Calculated properties

Task: estimate the PBEsol result for orthorhombic strontium peroxide [Cmmm, #65] (4 GPa).
Answer: H − H(I4/mmm) 122.9 meV atom⁻¹

Q: What does BKS (force field) give for high quartz (silica) (6 GPa)?
A: The H − H(I4/mmm) is -236.1 meV atom⁻¹.